Calculated properties

N impurity at the Σ5 (310)[001] symmetric tilt grain boundary in face-centered cubic Rh, best interstitial site found, one segregated atom per 0.91 nm² of boundary plane | r²SCAN (remark: this method missed its lab check) | segregation energy with respect to the interstitial solute in bulk Rh (negative if bound): -1.34 eV